{"compound": "IrCo3", "space_group": "No. 44", "method": "r2SCAN", "total magnetic moment per atom [μ_B/atom]": 1.49}
{"compound": "K2RuF6", "space_group": "P-3m1", "method": "mBEEF", "total magnetic moment per atom [μ_B/atom]": 0.22}
{"compound": "ordered Hf2Fe2AuRhAl0.5In1.5", "space_group": "No. 42", "method": "r2SCAN", "total magnetic moment per atom [μ_B/atom]": 0.40}
{"compound": "Fe5Co4Si3", "space_group": "No. 44", "method": "HISS", "total magnetic moment per atom [μ_B/atom]": 1.67}